The Se_Si–S_Si center in elemental silicon (Si) (lowest-energy configuration for each charge state) was studied in HSE06 hybrid DFT, where its formation enthalpy change ΔHf of the defect (q = +2, EF = E_VBM) at -1.5% hydrostatic volumetric strain equals 58 meV, its formation enthalpy change ΔHf of the defect (q = +2, EF = E_VBM) at +1.5% hydrostatic volumetric strain equals -59 meV, its change in defect formation energy at -2% biaxial strain in the (001) plane, most favorable orientation, charge state +2, Fermi level at the VBM equals 258 meV, its change in defect formation energy at +2% biaxial strain in the (001) plane, most favorable orientation, charge state +2, Fermi level at the VBM equals 212 meV, its E_form(ε = -1%) − E_form(ε = 0), uniaxial σ ∥ [110], q = +2, EF = EV, lowest-energy orientation equals 104 meV and its E_form(ε = +1%) − E_form(ε = 0), uniaxial σ ∥ [110], q = +2, EF = EV, lowest-energy orientation equals -12 meV. Within RPBE on rescaled r²SCAN geometries, a freestanding 1.32-nm-diameter nanowire oriented along the [100] direction of ScAl in Pm-3m, No. 221 (24-atom Al12Sc12 repeat unit, axial transport at 300 K) (remark: not checked against measurements) is found to have a Sharvin conductance of 7.87 G₀, a ballistic conductance per unit area of 0.437 ×10¹⁵ S/m², a (G_bal/A)/(G_bal/A)_bulk of 1.15, a conductivity relative to bulk at the same constant relaxation time of 0.744 and a percentage of ballistic conductance carried by majority-spin electrons of 50 %. The point defect Zr_Ga in gallium monophosphide (GaP) (total magnetic moment 1 μB for q = 0 and 2 μB for q = -1) was studied in HISS (remark: this method missed its lab check), where its (0/-1) CTL above the VBM equals 2.25 eV and its (0/-1) CTL below the CBM equals 0.29 eV. Within rev-vdW-DF2//r²SCAN+rVV10, the reaction SnI3* + F* + HI(g) → SnI4* + HF(g) at a top Sn atom (originally bonded to 6 F) on SnF4 surface with (001) orientation (1.65 nm² surface cell) (remark: not checked against measurements; a state may be metastable) is found to have a ligand-uptake reaction energy of -0.29 eV.